Computed values

crystal	symmetry	case	method	remark	result
anatase TiO2 (I41/amd) with a 6.25% W fraction on the Ti sublattice (1.8×10²¹ cm⁻³)	-	neutral dopants on a regular lattice, r2SCAN cell of the dopant-free crystal	r2SCAN	not checked against measurements	mean stress-free linear lattice strain 0.242 %; stress-free strain along c -0.528 %; strain ⊥ c expected on cell optimisation 0.627 %; doping-induced linear strain coefficient β (ε = βN) 1.32 Å^3; computed band gap change due to dopant-induced lattice strain alone -0.055 eV
Ti(NMe2)4 adsorbed on bare rutile TiO2(110)	-	not dissociated, surface concentration 0.87E14 cm-2	RPBE-D3//r2SCAN+rVV10	not checked against measurements; partly dissociated, with a bond stretched by over 18%; depends on the slab's thickness; at best metastable, as a reacted form is lower in r2SCAN+rVV10	ΔE_ads (negative means binding) -1.35 eV
amorphous Ga-Zn-O with Ga:Zn = 1:1	-	O atom (of a hydroxyl; neighbours Zn at 2.01 Å (which has 3 O), Ga at 2.03 Å (4 O), Zn at 2.07 Å (4 O); H at 1.015 Å; 1.01 Å from the defect) at interstitial H (charge -1; as a hydroxyl; nearest metals Zn at 2.4 Å, Zn at 2.5 Å, Ga at 2.6 Å, Zn at 2.7 Å and Ga at 2.9 Å)	HSE06 on r2SCAN geometries	such values missed their lab check; a learned potential made the glass; metals trap two of the electrons	¹⁷O NMR quadrupolar coupling parameter C_Q -3.73 MHz; asymmetry ηQ of the quadrupole coupling tensor 0.35
OH-covered a-SiO2 with 4.1 OH sites per nm²	-	reaction (O)2Zr(NMe2)2* + H2O → (O)2Zr(NMe2)(OH)* + HNMe2 (co-reactant's ligand exchange; following O-H* + Zr(NMe2)4 → O-Zr(NMe2)3* + HNMe2 and then O-H* + O-Zr(NMe2)3* → (O)2Zr(NMe2)2* + HNMe2; the grafted Zr is bonded to two O and one OH of the surface), simulation cell of area 1.45 nm²	HSE06-D3(BJ)//r2SCAN+rVV10 with a ωB97M-V cluster correction	not checked against measurements; one patch of a glass that a learned potential made	reaction energy from separated reactants to separated products -0.57 eV; reaction energy from isolated reactants to adsorbed products (before desorption) -1.71 eV; desorption energy E_des of the gaseous product 1.14 eV
glassy Ga2O3	-	reaction Ga-O + HCl → Ga-Cl + H-O of one molecule with one Ga-O bond, at one 2.03 Å bond chosen for a low-lying TS, where the attacked Ga has 5 O neighbors and the leaving O has 4 Ga, at 92°, 94° and 138° to the bond	r2SCAN+rVV10	this method missed its lab check on reaction energies; a learned potential made the glass; other bonds change too; the search is unsure in glasses with a metal; the molecule splits at another bond first	Gibbs free energy of reaction at 25 °C with each gas at 1 bar 0.42 eV; Gibbs free energy of reaction at 400 °C with each gas at 1 bar 1.03 eV; Gibbs free energy of reaction at 900 °C with each gas at 1 bar 1.83 eV
reaction RhO(MeCp)* → Rh(MeCp)* + O* on Rh(100)	-	-	r2SCAN+rVV10//rev-vdW-DF2	the same calculation in rev-vdW-DF2 missed its lab check; a bond is so stretched that an adsorbate may be little more than its pieces	barrier height from the adsorbed reactant to the transition state 0.31 eV
HF-induced splitting of Ga(OH)2(H2O)-AsH2 (GaAs model cluster) at its Ga–As bond under aqueous conditions	-	6 additional explicit water molecules, 1 M etchant, pathway in which the metal first binds the incoming group	PBE0-D3(BJ)/SMD//B3LYP-D4	this method missed its lab check; in ωB97M-V/SMD it lies below a neighboring minimum, so is no barrier from that side; includes the metal's uptake of water; the metal may hold too few waters	Gibbs free energy change from the isolated reactants to transition state 3 (gallium–arsenic bond scission) at 25 °C 6.9 kJ/mol
Ag	Fm-3m	sheared along [001] on (110), cell otherwise free to relax	RPBE	not checked against measurements; in r2SCAN an instability sets in before the peak	engineering shear strain at peak shear stress 24.5 %
Cu	Fm-3m	ordered alloy with Be substituting for 1 of 16 Cu atoms, neutral Cu15Be cell of space group Im-3m, uniaxial tension along [110], other stress components relaxed	r2SCAN	not checked against measurements; earlier instabilities weren't tested	tensile σ_ideal (first true-stress peak) 4.72 GPa; engineering tensile strain at peak stress 6.2 %; relative change in ideal tensile strength (ITS) compared with the undoped material -13.2 %
In-Ga-Zn oxide (amorphous, 3:1:1 metal atomic ratio)	-	In atom (bonded to 6 O; 2.58 Å from the defect) at interstitial H (charge -1; as a hydroxyl; nearest metals Ga at 2.5 Å, In at 2.6 Å, In at 2.6 Å, Ga at 2.6 Å and In at 3.1 Å)	LAK on r2SCAN geometries	such values missed their lab check, which had only other elements; a learned potential made the glass; metals trap two of the electrons, and in HSE06 such forms are almost never as stable as charge +1	¹¹⁵In NQCC (C_Q) -209 MHz
gaseous IrCl(OH)	-	name: chloro(hydroxo)iridium	binary-encounter-Bethe (BEB) theory on G0W0 levels//ωB97X-D3(BJ)	not checked against measurements	total electron-impact ionization cross section at 70 eV 11.6 Å²; total electron-impact ionization cross section at 100 eV 11.3 Å²; total electron-impact ionization cross section at 200 eV 9.15 Å²; total electron-impact ionization cross section at 500 eV 5.46 Å²; total electron-impact ionization cross section at 1000 eV 3.34 Å²
initially bare TiN(100), with N replaced by O at 8.4 per nm²	-	recoil ejection of TiO from the surface, TiO (bridging ligands included) given a 10.32 eV kick normal to and out of the surface, 2 Ti-N, 2 Ti-O and 4 O-Ti bonds to the surface, Ti lying 0.36 Å below the top atom, 0.71 nm² lateral cell, 0 K, one MD run	r2SCAN molecular dynamics	-	strongest force attracting the TiO species back towards the surface 3.95 eV/Å; Δz(TiO) at peak force 1.55 Å; ejection angle from the surface normal as the TiO clears the surface 46 °; E∥ of TiO as it clears the surface 0.34 eV; ro-vibrational KE of TiO upon detachment from the surface 0.63 eV; kinetic energy in the slab upon escape of the TiO species 1.19 eV